First-principles data

At the GW (G0W0 from r2SCAN) level, C6 Cs2 Fe1 Mg1 N6 [Fm-3m] shows a computed largest energy gap near the Fermi level of 5.572 eV and a computed energy gap between occupied and unoccupied states of 5.572 eV.

According to hybrid DFT (HSE06), Si substituting for Ga (site 1 of 2) in HgGa2Po4 [I-4] (1 in 10) has a computed largest energy gap near the Fermi level of 0.308 eV and a computed energy gap between occupied and unoccupied states of 0.000 eV.

At the PBEsol+D3(BJ) level, a Cs_{Ba} center (8-fold site) in tribarium silicate [I4/mcm] (1 in every 12 substituted) (remark: doubtful: the moment doesn't fit the electron count, so bands are partly filled on this k-mesh) shows a computed largest energy gap near the Fermi level of 3.481 eV and a computed energy gap between occupied and unoccupied states of 0.000 eV.

According to hybrid DFT (HSE06), Al substituting for N in CuBC4N4 [P-43m] (1 in 16) has a computed largest energy gap near the Fermi level of 2.522 eV, a computed energy gap between occupied and unoccupied states of 2.522 eV, a total spin moment ms of the cell of 2 μ_B and a maximum spin magnetic moment on a single atom of 0.767 μ_B.

At the HSE06+D3(BJ) level, a Va_{Br} (q = 0) center (site 3 of 3) in Br3 Nb1 Se1 [P2/c] (supercell of 40 atoms) (remark: doubtful) shows a computed largest energy gap near the Fermi level of 1.313 eV.

According to DD-r2SCANH, ordered KLiSe0.5Te0.5 [P4mm] has a computed largest energy gap near the Fermi level of 4.272 eV and a computed energy gap between occupied and unoccupied states of 4.272 eV.

At the GW (G0W0 from r2SCAN) level, ordered Hf0.5Zr0.5SnS4 [I-4m2] shows a computed largest energy gap near the Fermi level of 2.160 eV and a computed energy gap between occupied and unoccupied states of 2.160 eV.

According to hybrid DFT (HSE06), a Va_{S} (q = 0) center (2-fold site) in F1 Hf1 S2 Tl1 [P21/m] (supercell of 30 atoms) has a computed largest energy gap near the Fermi level of 2.278 eV and a computed energy gap between occupied and unoccupied states of 0.440 eV.

At the DD-r2SCANH level, a neutral In vacancy (next to 2 S and 2 Se) in CuIn5S4Se4 [P-42m] (28-atom cell) shows a computed largest energy gap near the Fermi level of 0.507 eV, a computed energy gap between occupied and unoccupied states of 0.000 eV, a total spin moment ms of the cell of 3 μ_B and a maximum spin magnetic moment on a single atom of 0.442 μ_B. Experiment gives CuIn5S4Se4 (phase not stated) a band gap of 1.3 eV (film, spray-pyrolysed).

At the DFT (r2SCAN) level, a Ga_{Se} center (site 2 of 2) in Ba1 O12 Sc2 Se4 [P-1] (1 in every 8 substituted) shows a computed largest energy gap near the Fermi level of 4.410 eV and a computed energy gap between occupied and unoccupied states of 0.101 eV.

According to revM06, ordered Mg0.125Cd0.875S [P3m1] has a computed largest energy gap near the Fermi level of 3.800 eV and a computed energy gap between occupied and unoccupied states of 3.800 eV.

According to vdW-DF-cx, Bi1 Ga1 O3 [R-3] has a computed largest energy gap near the Fermi level of 3.175 eV and a computed energy gap between occupied and unoccupied states of 3.175 eV.

At the hybrid DFT (HSE06) level, a P_{O} center in O2 Pd1 Ra1 [Cmcm] (1 in every 16 substituted) shows a computed largest energy gap near the Fermi level of 1.109 eV, a computed energy gap between occupied and unoccupied states of 1.109 eV, a total spin moment ms of the cell of 1 μ_B and a maximum spin magnetic moment on a single atom of 0.393 μ_B.

According to DFT-PBEsol, Cl4 O2 Pu1 Rb2 [C2/m] has a computed largest energy gap near the Fermi level of 0.826 eV and a computed energy gap between occupied and unoccupied states of 0.100 eV.

According to r2SCAN+D3(BJ), Hf1 S5 Se3 Sn3 [Pm] has a computed largest energy gap near the Fermi level of 0.633 eV and a computed energy gap between occupied and unoccupied states of 0.633 eV.

According to hybrid DFT (HSE06), an O_{i} (q = 0) center in ordered HgS0.125Te0.875 [Fmm2] (supercell of 32 atoms) has a computed largest energy gap near the Fermi level of 0.250 eV and a computed energy gap between occupied and unoccupied states of 0.250 eV.